Simulation summary

sinoite (Si2ON2), Na_Si defect by DD-RSH-CAM (remark: further charges may be stable) => E(3-/2-) - E_VBM 4.21 eV, E_CBM - E(3-/2-) 3.92 eV